DFT results

tetragonal intermetallic AcAu2In2 in No. 139, 197Au Mössbauer spectrum / r²SCAN / QS(Au) -1.30 mm/s / electric field gradient V_zz at Au -12.2 ×10²¹ V/m² / quadrupole asymmetry parameter for gold 0.00
orthorhombic intermetallic LaPtCuAl5 in No. 44 / r²SCAN / electric field gradient V_zz at Pt 6.18 ×10²¹ V/m² / quadrupole asymmetry parameter for platinum 0.91